At the DD-r2SCAN + one-dimensional multiphonon theory with HSE06 coupling level, a cobalt-on-hafnium substitution ($\mathrm{Co_{Hf}}$) in hafnon (hafnium silicate) (net spin moment: 4 μB for charge -1, 3 μB for charge -2) (remark: a real capture probably passes through an excited state; from an extrapolated curve; other routes probably dominate; depends on where the coupling is taken; such values missed their lab check badly, and real capture can be far faster) shows a direct multiphonon capture cross-section at 300 K (hole capture at charge -2) of 5.2e-22 cm².
At the r2SCAN meta-GGA level, niobium diffusion by exchange with a vacancy in tetragonal Al$_{3}$Ru$_{2}$ [I4/mmm, #139] (starting from Nb_Ru + V_Ru, lowest-energy pair with Nb moved to the Al site) (remark: not checked against measurements; an upper bound; activation energies built on it missed their lab check) shows a migration barrier (within the (001) plane) of 3.10 eV, a upper bound on the migration barrier (in all three dimensions) of 8.43 eV and a top of the highest hop in which the guest moves (above the lowest guest-vacancy pair) of 2.01 eV.
At the HSE06 hybrid DFT level, the phosphorus–carbon complex ($\mathrm{P_{Si}}$–$\mathrm{C_{Si}}$) in 4H-silicon carbide [P6$_{3}$mc, #186] (4H polytype, charge 0, spin 1/2, on the quasi-cubic site of Si and the quasi-cubic site of Si, about C1 symmetry, nucleus: Si with 4 C at 1.88 to 1.89 Å, 2.67 Å from the atom with the most spin) (remark: this charge is never the stable one; the isotropic part lacks core polarization) shows a principal ²⁹Si hyperfine value (smallest in size) of -61.7 MHz, a principal ²⁹Si hyperfine value (middle in size) of -62.9 MHz and a principal ²⁹Si hyperfine value (largest in size) of -72.1 MHz.
At the HSE06 on r2SCAN+rVV10 geometries level, zirconium substituted on the hafnium site at the 180° domain wall on (010) in ferroelectric Pca2_1 Hf$_{0.5}$Zr$_{0.5}$O$_{2}$ (tetragonal pattern preserved, polar layers aligned, layered cation order alternating along c, ε = -1% biaxial ⊥ polar axis, q = 0, site (0, 0, 0) in the non-polar parent cell, 53 Å² of wall per defect) (remark: not checked against measurements) shows a binding energy to the wall (positive if they attract) of 0.021 eV and a size of its energy difference between the two domains of 0.001 eV.
According to LAK with a full core hole on r2SCAN geometries, an O atom (neighbours Ga at 1.80 Å (which has 4 O), Ga at 1.97 Å (5 O), Zn at 2.03 Å (4 O), Zn at 2.49 Å (5 O); 2.17 Å from the defect) at an O vacancy (charge +2; the missing O was bonded to 2 Ga and 2 Zn; nearest metals Ga at 2.1 Å, Zn at 2.2 Å, Zn at 2.5 Å, Ga at 2.6 Å and Ga at 3.4 Å) in a-InGaZnO (In:Ga:Zn = 1:2:1) (remark: such values missed their lab check; a learned potential made the glass) has a shift of the onset of the O K-edge absorption (relative to the same atom without the defect) of -0.55 eV and a shift of the centroid of the O K-edge absorption (relative to the same atom without the defect) of -0.65 eV.
According to CCSD(T) with measured sublimation enthalpies, the reaction Ni(CH2CHCH2)2(g) + 17/2 O2(g) → Ni(s) + 6 CO2(g) + 5 H2O(g) has a reaction enthalpy at 298 K of -38.63 eV.
According to PBEsol on HSE06 geometries, the iron–aluminum complex ($\mathrm{Fe_{Ga}}$–$\mathrm{Al_{Ga}}$) in β-gallium oxide (charge 0, spin 5/2, on the Ga site with 6 O at a mean 2.00 Å and the Ga site with 6 O at a mean 2.00 Å, about C1 symmetry, nucleus: Fe with 6 O at 1.96 to 2.14 Å, part of the defect and with the most spin) has a net spin on the atom (in its Voronoi cell) of 4.057 electrons.
At the binary-encounter-Bethe (BEB) theory on G0W0 levels//ωB97X-D3(BJ) level, gaseous SeMe (name: methylselenium) (remark: not checked against measurements) shows an electron-impact ionization rate coefficient (Maxwellian electrons, kT = 2 eV) of 4.3e-16 m³/s, an electron-impact ionization rate coefficient (Maxwellian electrons, kT = 3 eV) of 2.8e-15 m³/s, an electron-impact ionization rate coefficient (Maxwellian electrons, kT = 5 eV) of 1.5e-14 m³/s and an electron-impact ionization rate coefficient (Maxwellian electrons, kT = 10 eV) of 6.6e-14 m³/s.
At the optB88-vdW//rev-vdW-DF2 level, the reaction H2* → 2 H* on Ru(10-15) precovered with 1.8 chd per nm² (1.69 nm² cell, chd: 1,3-cyclohexadiene) (remark: not checked against measurements; an adsorbed state may be short-lived; it may split as it lands) shows a reaction energy (each species adsorbed separately) of -0.68 eV.
According to r2SCAN meta-GGA, an O atom (bonded to 4 In; 3.38 Å from the defect) at interstitial H (charge -1; as a hydroxyl; nearest metals In at 2.5 Å, In at 2.6 Å, In at 2.8 Å, In at 2.8 Å and In at 3.0 Å) in amorphous In2O3 (remark: not checked against measurements; a learned potential made the glass; it may ionize in a larger cell; metals trap two of the electrons, and in HSE06 such forms are almost never as stable as charge +1; includes a lasting rearrangement of the glass; without the cell's charged background, about 0.2 eV higher per unit of positive charge; with the core hole its sign may differ) has an initial-state O 1s binding-energy shift (relative to its element's mean in the defect-free film) of 0.08 eV and an initial-state O 1s binding-energy shift (relative to the same atom without the defect) of 0.04 eV.
At the PBE0-D3(BJ)/SMD//B3LYP-D4 level, the aqueous cleavage of the Si-Si bond of SiH2(OH)-Si(SiH3)2GeH3 (a cluster model of SiGe) by HF2⁻ (3 further explicit waters, etchant at 1 mol/L, associative path) (remark: this method missed its lab check; no saddle was found, so a constrained structure stands in for it) shows a Gibbs energy of the first transition state relative to the separated reactants (Si-F forms, 25 °C) of 59.3 kJ/mol and a Gibbs energy of the second transition state relative to the separated reactants (Si-Si breaks, 25 °C) of 38.9 kJ/mol.
According to r2SCAN+rVV10, the band of the S-H stretch of hydrogen-bonded SH2 bonded to Zn (the lower in wavenumber of 2 such; one mode per cell) on ZnS(110) (B3 structure) with a partially dissociated H$_{2}$S layer (1:1 with surface Zn, one-third present as SH + H) (simulation cell of 1.2 nm²) (remark: rough for a hydrogen-bonded group) has an anharmonic wavenumber (Morse estimate) of 1879 cm-1.